Simulation summary

an Ir4Zn5(110) slab (space group I4/mmm) (5.6 Å thick film) was studied in hybrid DFT (HSE06), where its N(E) within ~0.2 eV of E_F equals 0.532 states/eV per atom.